Computed values

Crystal, Symmetry, Method, Result
Mg3PdAg, No. 63, r²SCAN, plasma frequency 7.27 eV; rms Fermi velocity 10.6 ×10⁵ m/s; resistivity times mean free path 10.2 ×10⁻¹⁶ Ω m²; lowest plasma frequency 7.00 eV; highest plasma frequency 7.41 eV; resistivity times mean free path along best axis 9.77 ×10⁻¹⁶ Ω m²
Pd12PtCu3, P4/mmm, r²SCAN, plasma frequency 4.90 eV; rms Fermi velocity 3.43 ×10⁵ m/s; resistivity times mean free path 9.13 ×10⁻¹⁶ Ω m²; lowest plasma frequency 4.36 eV; highest plasma frequency 5.15 eV; resistivity times mean free path along best axis 8.32 ×10⁻¹⁶ Ω m²
LaTc4Ge2, No. 65, r²SCAN, plasma frequency 2.84 eV; rms Fermi velocity 3.17 ×10⁵ m/s; resistivity times mean free path 22.1 ×10⁻¹⁶ Ω m²; lowest plasma frequency 1.31 eV; highest plasma frequency 3.45 eV; resistivity times mean free path along best axis 16.2 ×10⁻¹⁶ Ω m²
Y3RhPt, No. 14, r²SCAN, plasma frequency 2.10 eV; rms Fermi velocity 2.39 ×10⁵ m/s; resistivity times mean free path 28.8 ×10⁻¹⁶ Ω m²; lowest plasma frequency 1.97 eV; highest plasma frequency 2.26 eV; resistivity times mean free path along best axis 27.4 ×10⁻¹⁶ Ω m²
MnRuIrAl, No. 216, r²SCAN, plasma frequency 3.84 eV; rms Fermi velocity 3.91 ×10⁵ m/s; resistivity times mean free path 13.8 ×10⁻¹⁶ Ω m²
rocksalt MnN, -, r²SCAN, plasma frequency 6.20 eV; rms Fermi velocity 6.64 ×10⁵ m/s; resistivity times mean free path 8.79 ×10⁻¹⁶ Ω m²
Mg2Pt5ZnSi2, No. 127, r²SCAN, plasma frequency 4.91 eV; rms Fermi velocity 6.12 ×10⁵ m/s; resistivity times mean free path 14.0 ×10⁻¹⁶ Ω m²; lowest plasma frequency 3.53 eV; highest plasma frequency 6.90 eV; resistivity times mean free path along best axis 8.20 ×10⁻¹⁶ Ω m²
RuSb2Te, No. 71, r2SCAN+rVV10, plasma frequency 0.80 eV; rms Fermi velocity 3.41 ×10⁵ m/s; resistivity times mean free path 289 ×10⁻¹⁶ Ω m²; lowest plasma frequency 0.71 eV; highest plasma frequency 0.90 eV; resistivity times mean free path along best axis 229 ×10⁻¹⁶ Ω m²
ScZrPd2, No. 63, r²SCAN, plasma frequency 3.81 eV; rms Fermi velocity 3.82 ×10⁵ m/s; resistivity times mean free path 13.8 ×10⁻¹⁶ Ω m²; lowest plasma frequency 2.93 eV; highest plasma frequency 4.53 eV; resistivity times mean free path along best axis 10.4 ×10⁻¹⁶ Ω m²
Sr4CuIn3, Pmm2, r²SCAN, plasma frequency 2.96 eV; rms Fermi velocity 4.50 ×10⁵ m/s; resistivity times mean free path 27.9 ×10⁻¹⁶ Ω m²; lowest plasma frequency 1.16 eV; highest plasma frequency 4.29 eV; resistivity times mean free path along best axis 14.5 ×10⁻¹⁶ Ω m²
HfPd3Zn2, P-3m1, r²SCAN, plasma frequency 4.56 eV; rms Fermi velocity 5.03 ×10⁵ m/s; resistivity times mean free path 12.7 ×10⁻¹⁶ Ω m²; lowest plasma frequency 3.69 eV; highest plasma frequency 4.94 eV; resistivity times mean free path along best axis 11.0 ×10⁻¹⁶ Ω m²
LaPd2Al10, No. 69, r²SCAN, plasma frequency 5.05 eV; rms Fermi velocity 6.74 ×10⁵ m/s; resistivity times mean free path 14.1 ×10⁻¹⁶ Ω m²; lowest plasma frequency 4.09 eV; highest plasma frequency 5.66 eV; resistivity times mean free path along best axis 11.6 ×10⁻¹⁶ Ω m²